First-principles data

crystal, space group, case, theory, remark, result
cubic Y2O3, -, "Bi-on-Y substitution, charge -1, spin 1/2, on the Y site with 6 O at a mean 2.28 Å, about C3 symmetry, nucleus: O with 4 Y at 2.25 to 2.33 Å, 4.44 Å from the atom with the most spin, mean of 3 alike", HSE06, this charge is never the stable one, isotropic ¹⁷O hyperfine coupling a -0.85 MHz; axial ¹⁷O hyperfine coupling b (A∥ = a + 2b) -0.24 MHz; quadrupole coupling eQVzz/h of ¹⁷O -0.80 MHz; field-gradient asymmetry η 0.47; net spin on the atom (in its Voronoi cell) 0.002 electrons; net p spin on the atom (in its PAW sphere) 0.001 electrons
tetragonal WSi2, I4/mmm, "vacancy-mediated migration of Sb, substitutional on the Si site, paired with V_Si", PBEsol on r2SCAN geometries, not checked against measurements; may not be converged with the cell's size, solute-vacancy binding energy (positive if they attract) 1.01 eV
pristine Au(111), -, "ordered monolayer of the carboxylic acid C12H24O2 (R-COOH → RCOO* + ½ H2, R = undecyl), packing density 5.49 molecules/nm², 2 per supercell", r2SCAN+rVV10 on rev-vdW-DF2 geometries, not checked against measurements; without the herringbone reconstruction, "reaction energy per molecule (from the uncoated surface and the gas, negative if favourable) -0.78 eV; work function of the uncoated surface 5.28 eV"
ZrHfO4, Pc, "Y-Ta pair (Y_Zr–Ta_Hf), polar orthorhombic phase, Hf and Zr in alternate (001) planes, charge +1, spin 1/2, about C1 symmetry, nucleus: O with 2 Hf at 2.05 to 2.28 Å and 1 Zr at 2.17 Å, 2.39 Å from the atom with the most spin", DD-PBE0 on HSE06 geometries, "a lower, rearranged state exists", isotropic ¹⁷O hyperfine coupling a -32.4 MHz; axial ¹⁷O hyperfine coupling b (A∥ = a + 2b) -43.6 MHz; quadrupole coupling eQVzz/h of ¹⁷O -4.32 MHz; net spin on the atom (in its Voronoi cell) 0.267 electrons